{"compound": "gas-phase reaction Ir(acac)(cod) + H2 → IrH(cod) + Hacac", "system": "acac: acetylacetonato, cod: 1,5-cyclooctadiene", "method": "ωB97M(2)//PBE0-D3(BJ)", "remark": "not checked against measurements", "reaction enthalpy change, ΔH_rxn (298 K) [kJ mol⁻¹]": 207.4}
{"compound": "α-cristobalite SiO2(101) with 4.9 Q3 silanols (single Si-OH) per nm²", "system": "reaction O-H* + SiMe3(OEt) → O-SiMe3* + EtOH (first ligand exchange), A = 1.63 nm² per surface cell", "method": "r2SCAN+rVV10", "d(H–O) at the TS (bond formed) [Å]": 1.00, "d(Si–O) at the TS (bond formed) [Å]": 2.20, "d(O–H) at the TS (bond cleaved) [Å]": 1.68, "d(Si–O) at the TS (bond cleaved) [Å]": 1.82, "νi(TS), lower bound [1/cm]": 160}
{"compound": "an O vacancy with added H and F near the interface of amorphous HfO2 on amorphous InGaZn4O7", "system": "0.6 Å into the amorphous InGaZn4O7 from interface 1", "method": "r²SCAN", "remark": "one site in one model; a nearby site is lower; a lower state of another sort isn't counted; includes a wider rearrangement of the stack; a lower structure may be missing; not checked against measurements", "energy of the passivating reaction with atom exchange against H2 and F2 molecules (negative when exothermic), Fermi level mid-gap in amorphous InGaZn4O7 [eV]": -5.21, "passivation reaction energy (negative if exothermic) from HF (Fermi level at mid-gap of amorphous InGaZn4O7) [eV]": -2.39}
{"compound": "pair of neutral Co and Cs atoms in vacuum", "system": "head-on impact, CM-frame energies, lowest electronic state obtained", "method": "scalar-relativistic PBE0", "remark": "not checked against measurements", "classical turning point at 1 eV [Å]": 2.052, "classical turning point at 3 eV [Å]": 1.847, "classical turning point at 10 eV [Å]": 1.591, "classical turning point at 30 eV [Å]": 1.350, "classical turning point at 100 eV [Å]": 1.087, "classical turning point at 300 eV [Å]": 0.864}
{"compound": "clean Si0.75Ge0.25(001)-2×1", "system": "band of the bend of SiH bonded to two Cl and Si (the lower in wavenumber of 2 such; one mode per cell) at the reacting site after the step SiH2Cl2(g) → SiHCl2* + H* (at the two atoms of one dimer (bare Si and bare Si)), in-plane cell area of 2.4 nm²", "method": "GGA-PBEsol", "remark": "the product may have lower forms", "band position (harmonic approximation) [1/cm]": 703}
{"compound": "the reactant complex of the gas-phase reaction HfI4 + cyclo[OSiH2OSiH2OSiH2OSiH2] → Hf(OSiH2OSiH2OSiH2OSiH2I)I3", "system": "singlet; second reactant: a molecular model of a siloxane ring of four Si; surface modeled: silica", "method": "PW6B95-D3(BJ)//ωB97X-D3(BJ)", "remark": "not checked against measurements", "ΔH(298 K) relative to separated reactants [kJ mol⁻¹]": -48.9}
{"compound": "gaseous AlMe2(hfac)", "system": "name: (hexafluoroacetylacetonato)dimethylaluminium", "method": "ωB97M-V//ωB97X-D3(BJ)", "energy change of the cation on relaxation from the neutral geometry [eV]": -0.71, "energy of the optimised anion relative to the vertically formed anion [eV]": -0.50}
{"compound": "Gd,Nb-codoped polar orthorhombic HfO2 (Pca2₁) with 3.12% Gd and 3.12% Nb on the cation sites", "system": "zero external stress, one special quasi-random Hf30GdNbO64 cell, domain-wall-free switching with interchange of the spacer and polar layers", "method": "HSE06 on r2SCAN+rVV10 geometries", "remark": "not checked against measurements; may be too low, as this method's own top may lie elsewhere; another path to the same state is lower", "transition-state energy for polarization switching, relative to the initial polar state [meV per formula unit]": 40.5}
{"compound": "[Cu(NCS)(H2O)3](aq)", "system": "distorted tetrahedral, singlet, ligand bound by 1 N; ligand, in any protonation state: thiocyanate", "method": "B3LYP-D4/C-PCM with no outer waters", "O–H bond length of the H with the most positive partial charge [Å]": 0.970, "zero-point energy [kJ mol⁻¹]": 211.8, "co-ordination number of the copper centre": 4}
{"compound": "amorphous Ga-Zn oxide (Ga:Zn = 2:1)", "system": "Ga atom (bonded to 4 O; 3.16 Å from the defect) at an O vacancy holding two H (charge +2; as one H on metal and a hydroxyl; the missing O was bonded to 3 Ga; nearest metals Ga at 1.6 Å, Ga at 2.0 Å, Ga at 2.3 Å, Zn at 3.1 Å and Ga at 3.2 Å)", "method": "LAK on r2SCAN geometries", "remark": "such values missed their lab check; a learned potential made the glass", "⁷¹Ga quadrupole coupling constant (C_Q) [MHz]": 18.2}
{"compound": "clean (100) surface of TiN", "system": "reaction [C6H13S]* + Ru(tmm)(CO)3 → [C6H13S]Ru(tmm)(CO)2* + CO (Ru(tmm)(CO)3 = tricarbonyl(trimethylenemethane)ruthenium) at a full inhibitor layer of hexanethiol (bound by HexSH → C6H13S* + ½ H2; 5.6 per nm²), less one molecule per cell,, 10 Pa gas pressure, 1.78 nm² cell", "method": "transition-state theory on optB88-vdW//r2SCAN+rVV10", "remark": "not checked against measurements; a higher saddle may lie on the way; an unconfirmed saddle; other bonds change too; with estimated vibrations", "log10 of the reverse rate constant in s⁻¹ at 250 °C": 6.8, "lg of the reactive collision probability at the surface at 250 °C": -29.1}
{"compound": "aqueous cleavage of the Ge-Ge bond of Ge(OGeH3)3-GeH3 (a cluster model of germanium under its native oxide) by OH⁻", "system": "3 additional explicit water molecules, 1 M etchant, associative mechanism", "method": "ωB97M-V/SMD//B3LYP-D4", "remark": "this method missed its lab check; the change with temperature is unreliable; ωB97M-V's barriers for Ge and SiGe are far above those from measured etch rates", "Gibbs free energy of activation ΔG‡ at 80 °C for the greatest climb from the reactants or any previously reached minimum [kJ mol⁻¹]": 86.3, "log10 of the reaction rate per bond in 1/s from the Eyring equation at 80 °C with 1 M etchant": 0.1}